* surface-hydroxylated m-HfO₂(1̄11) (2.3 OH_t and 2.3 OH_br per nm²), surface Hf atom (bonded to 6 O, and to O of the adsorbate; 1.6 Å below the adsorbate-free surface's top heavy atom; one of 2 alike) beside intact adsorbed SiPh(OMe)3, θ = 0.76 nm⁻²: r²SCAN+rVV10 shortest Hf–O bond 2.05 Å, longest Hf–O bond 2.36 Å, hafnium–oxygen bond distance to the adsorbate 2.18 Å